Calculated properties

Formula, Space group, Method, Rigidity modulus μ of the isotropic aggregate [GPa], Effective isotropic Young modulus Y [GPa], Orientation-averaged Poisson's ratio, Elastic stiffness coefficient c11 [GPa], Elastic stiffness coefficient c12 [GPa], Elastic stiffness coefficient c13 [GPa], observed
gamma'-molybdenum monocarbide, P63/mmc, vdW-DF2, 102, 272, 0.338, 431, 134, 256, MoC (hexagonal): Poisson's ratio = 0.204
spinel-type potassium tetracyanomercurate, -, PBE, 3.36, 9.37, 0.395, 20.6, 12.1, 12.1, -